We ran PET-OMat-S (machine-learned potential) on Ba2Mg2Sb2O in P63/mmc and found that its elastic constant C44 is 30.06 GPa, its Poisson's ratio (Hill average) is 0.252, its longitudinal speed of sound in a polycrystal is 3.867 km/s, its transverse speed of sound in a polycrystal is 2.228 km/s and its elastic Debye temperature is 238.9 K.
We ran PET-OMat-S (machine-learned potential) on KNiF2Cl2 in P4/mmm and found that its elastic constant C44 is 14.70 GPa, its Poisson's ratio (Hill average) is 0.272, its longitudinal speed of sound in a polycrystal is 4.960 km/s, its transverse speed of sound in a polycrystal is 2.774 km/s and its elastic Debye temperature is 338.7 K.
When YSc2GaN in P4/mmm is calculated with SevenNet-l3i5 (machine-learned potential), the elastic constant C44 is 38.90 GPa, the Poisson's ratio (Hill average) is 0.277, the longitudinal speed of sound in a polycrystal is 5.987 km/s, the transverse speed of sound in a polycrystal is 3.324 km/s and the elastic Debye temperature is 415.3 K.
When CsAsS2 in R-3m is calculated with MACE-MPA-0 (machine-learned potential), the elastic constant C44 is 20.91 GPa, the Poisson's ratio (Hill average) is 0.275, the longitudinal speed of sound in a polycrystal is 4.115 km/s, the transverse speed of sound in a polycrystal is 2.294 km/s and the elastic Debye temperature is 253.7 K.
We ran PET-OMat-S (machine-learned potential) on In5As4Sb in I-4 and found that its elastic constant C44 is 31.59 GPa, its Poisson's ratio (Hill average) is 0.280, its Vickers hardness (empirical estimate) is 3.563 GPa, its longitudinal speed of sound in a polycrystal is 3.800 km/s, its transverse speed of sound in a polycrystal is 2.102 km/s and its elastic Debye temperature is 222.0 K.
We ran GGA-PBEsol on ZnCdC2N4 in R-3m ((1+1) SL) and found that its elastic constant C44 is 10.05 GPa, its Poisson's ratio (Hill average) is 0.399, its longitudinal speed of sound in a polycrystal is 5.545 km/s, its transverse speed of sound in a polycrystal is 2.273 km/s and its elastic Debye temperature is 336.6 K.
We ran EAM (force field) on Au6Pd in P4/mmm and found that its elastic constant C44 is 42.98 GPa, its Poisson's ratio (Hill average) is 0.412, its longitudinal speed of sound in a polycrystal is 3.363 km/s, its transverse speed of sound in a polycrystal is 1.299 km/s and its elastic Debye temperature is 167.8 K.
When YZr2Au in P4mm is calculated with MACE-MPA-0 (machine-learned potential), the elastic constant C44 is 41.52 GPa, the Poisson's ratio (Hill average) is 0.307, the longitudinal speed of sound in a polycrystal is 3.875 km/s, the transverse speed of sound in a polycrystal is 2.045 km/s and the elastic Debye temperature is 236.9 K.
When BaRhAg2 in R3m is calculated with PET-MAD-S 1.6 (machine-learned potential), the elastic constant C44 is 6.69 GPa and the Poisson's ratio (Hill average) is 0.314.
When Cd3HgMn2Te6 in P3m1 is calculated with SevenNet-0+D3(BJ) (machine-learned potential) (remark: not the ground state), the elastic constant C44 is 6.64 GPa, the Poisson's ratio (Hill average) is 0.423, the longitudinal speed of sound in a polycrystal is 2.817 km/s, the transverse speed of sound in a polycrystal is 1.032 km/s and the elastic Debye temperature is 108.4 K.
We ran MACE-MPA-0 (machine-learned potential) on Al4PAsSb2 in I-42m and found that its elastic constant C44 is 41.75 GPa, its highest zone-centre vibration of the computed cell is 355.4 cm⁻¹, its Poisson's ratio (Hill average) is 0.295, its Vickers hardness (empirical estimate) is 4.667 GPa, its longitudinal speed of sound in a polycrystal is 5.340 km/s and its transverse speed of sound in a polycrystal is 2.881 km/s.
We ran PET-OMat-S (machine-learned potential) on Fe8In in I4/mmm and found that its elastic constant C44 is 93.88 GPa, its Poisson's ratio (Hill average) is 0.277, its longitudinal speed of sound in a polycrystal is 5.070 km/s, its transverse speed of sound in a polycrystal is 2.816 km/s and its elastic Debye temperature is 401.9 K.
We ran PET-MAD-S 1.6 (machine-learned potential) on Tl2CdGeS4 in I-42m and found that its elastic constant C44 is 6.85 GPa, its Poisson's ratio (Hill average) is 0.331, its longitudinal speed of sound in a polycrystal is 2.780 km/s, its transverse speed of sound in a polycrystal is 1.398 km/s and its elastic Debye temperature is 159.3 K.
When Sr2Ge3Al5 in P-4m2 is calculated with PET-MAD-S 1.6 (machine-learned potential), the elastic constant C44 is 28.25 GPa, the Poisson's ratio (Hill average) is 0.332, the longitudinal speed of sound in a polycrystal is 4.645 km/s, the transverse speed of sound in a polycrystal is 2.328 km/s and the elastic Debye temperature is 277.0 K.
We ran PET-MAD-S 1.6 (machine-learned potential) on Bi2PS in R-3m (remark: doubtful: it relaxed to a cell whose proportions differ from the given one's by over 8%) and found that its elastic constant C44 is 31.57 GPa, its Poisson's ratio (Hill average) is 0.371, its longitudinal speed of sound in a polycrystal is 3.330 km/s, its transverse speed of sound in a polycrystal is 1.506 km/s and its elastic Debye temperature is 172.6 K.
When ZnHgSeTe in P3m1 is calculated with Stillinger-Weber (force field), the elastic constant C44 is 15.26 GPa, the Poisson's ratio (Hill average) is 0.348, the longitudinal speed of sound in a polycrystal is 3.251 km/s, the transverse speed of sound in a polycrystal is 1.570 km/s and the elastic Debye temperature is 173.3 K.